Simulation summary

Q: What does hybrid DFT (HSE06) give for P at the O position in wurtzite ZnO (charge state -1)?
A: The radial distance R of the 3 nearest Zn atoms from P is 2.20 Å, the P–Zn bond-stretching stiffness for each of the 3 Zn atoms closest to P is 10.3 eV/Å², the P–Zn distance (4th nearest Zn atom) is 2.22 Å and the spring constant along the line from phosphorus to the 4th closest zinc atom is 9.1 eV/Å².